formula, space group, system, theory, ionization potential [eV]
InSbTe3, Pnma, "sheet, 2 layers", BEEF-vdW, 5.15